* Pd1 Ta1 (space group #129), (001) in-plane biaxial strain of +3%, no out-of-plane cell relaxation: HISS DOS within ~0.2 eV of E$_{F}$ 0.345 states/eV per atom, average Fermi velocity 6.287 10⁵ m/s, elastic strain energy 45.11 meV/atom, average in-plane stress (tensile positive) 13.82 GPa